Calculated properties

- ZnAuSc2 (P4/mmm): r2SCAN principal EFG component V_zz at the Au site -11.9 ×10²¹ V/m², asymmetry parameter of the electric field gradient at Au 0.00
- Co5InAl4 (P4/mmm): r2SCAN with spin–orbit coupling magnetic anisotropy energy density 0.20 MJ/m³, anisotropy energy E_ani 0.031 meV per magnetic atom
- MoIrSe4 (P1): r2SCAN+rVV10 NN Mo–Se separation 2.40 Å, NN Ir–Se separation 2.46 Å
- clinohedrite (CaZnSiO4·H2O), T/K = 600: r2SCAN mode-heat-capacity-weighted average anharmonic linewidth as a percentage of frequency 6.1
- melilite-type ZnBa2Ge2O7, hole-type charge carriers: r2SCAN with spin–orbit coupling absolute Seebeck coefficient S(T = 300 K) at doping level N = 1e+21 cm⁻³ 104 μV/K
- C10H8MnN6O4S2 (P-1): r2SCAN with spin–orbit coupling magnetic anisotropy energy density 0.014 MJ/m³, anisotropy energy E_ani 0.030 meV per magnetic atom
- Ir4PuB4 (P4_2/n): r2SCAN principal EFG component V_zz at the Ir site -12.1 ×10²¹ V/m², asymmetry parameter of the electric field gradient at Ir 0.75, magnitude of C_Q(Ir) 238 MHz, Ir NQR frequency ν_NQR (highest line) 130 MHz
- tetradymite-type Bi2Te2Se, Se_Bi defect: DD-RSH-CAM (+/0) defect level above the top of the valence band 0.18 eV, (+/0) defect level below the bottom of the conduction band 0.40 eV, (0/-) defect level above the top of the valence band 0.38 eV, (0/-) defect level below the bottom of the conduction band 0.20 eV